Computed values

wurtzite aluminum nitride, +2.25% shear strain between [0001] and [11-20]
functional: r²SCAN+D3(BJ)
energy difference ΔE with respect to the unstrained lattice: 2.018 meV per atom
τ_shear: 2.788 GPa